According to DFT-HSE06, an O atom occupying a C lattice site (OC) (site 2 of 2) in Y2C2Se (No. 2) (1 of 12 replaced) (remark: doubtful: the cell isn't fully relaxed) has a substitutional energy of -2.98 eV.

At the PET-OMat-S (machine-learned potential) level, a Fe atom occupying an In lattice site (FeIn) (6-fold site) in Pt-In compound Pt2In3 (No. 164) (1 of 18 replaced) shows a substitutional energy of 0.94 eV.

According to DFT-HSE06, Cd substituting for Hf in HfCoSi (Pnma) (1 in 8) has a substitutional energy of 2.86 eV.

According to MACE-MPA-0 (machine-learned potential), a P atom occupying a C lattice site (PC) (site 4 of 4) in GeSi3C3Sn (No. 5) (1 of 12 replaced) has a substitutional energy of -0.45 eV.

At the DFT-PBEsol level, a Br atom occupying a Se lattice site (BrSe) in Cu2SiSe4 (No. 121) (1 of 20 replaced) shows a substitutional energy of -0.44 eV.

According to DFT (LDA), a Ga atom occupying a Mg lattice site (GaMg) in magnesium zinc tin arsenide (MgZnSn2As4) (No. 82) (1 of 5 replaced) (remark: doubtful: it includes the strain energy of another functional's geometry) has a substitutional energy of 0.85 eV.

According to DFT-PBEsol, an In atom occupying a Si lattice site (InSi) (4-fold site) in calcium rhodium aluminum silicide (Ca2Rh4AlSi3) (No. 21) (1 of 9 replaced) (remark: doubtful: it relaxed to a cell whose proportions differ from the given one's by over 8%) has a substitutional energy of 0.85 eV.

According to r²SCAN+rVV10, a Mn atom occupying a Mg lattice site (MnMg) in Mg-Y-Zn compound MgY3Zn4 (No. 166) (1 of 4 replaced) (remark: doubtful: it includes the strain energy of another functional's geometry) has a substitutional energy of 0.52 eV.

At the r²SCAN+rVV10 level, a W atom occupying a Cu lattice site (WCu) in chalcostibite copper antimony disulphide (1 of 8 replaced) (remark: doubtful: it includes the strain energy of another functional's geometry) shows a substitutional energy of 2.49 eV.

According to optB88-vdW, an I atom occupying a Te lattice site (ITe) in WC-type zirconium monotelluride (1 of 18 replaced) (remark: doubtful: it includes the strain energy of another functional's geometry) has a substitutional energy of 1.09 eV.

According to PET-OMat-S (machine-learned potential), a Nb atom occupying a Zr lattice site (NbZr) in zirconium titanium selenide (ZrTiSe4) (No. 10) (1 of 4 replaced) (remark: doubtful: it includes the strain energy of another functional's geometry) has a substitutional energy of 1.67 eV.

At the AM05 level, a Ta atom occupying a Ti lattice site (TaTi) in SnB2TiO6 (No. 148) (1 of 4 replaced) (remark: doubtful: it includes the strain energy of another functional's geometry) shows a substitutional energy of 2.09 eV.